With MS-PBEl, we obtain for neutral C at an interstitial site (C<sub>i</sub>) in Mo<sub>3</sub>Cr<sub>2</sub>N<sub>5</sub> (space group P-6m2, #187) (40-atom supercell) an electronic DOS in a window of about ±0.4 eV centered on the Fermi energy of 0.650 states/eV per atom.
Calculations on RuBiAs (space group P21/c) with SG4 yield an electronic DOS in a window of about ±0.4 eV centered on the Fermi energy of 0.646 states/eV per atom.
Calculations on a neutral vacant Ir site (VIr) in SrTaIr (space group P4/nmm, #129) (24-atom supercell) with OFR2 yield an electronic DOS in a window of about ±0.4 eV centered on the Fermi energy of 0.786 states/eV per atom.
Calculations on Bi at the Au position (BiAu) in delta-AuSn (space group P6<sub>3</sub>/mmc, #194) (1-in-16 replacement) with BEEF-vdW yield an electronic DOS in a window of about ±0.4 eV centered on the Fermi energy of 0.396 states/eV per atom.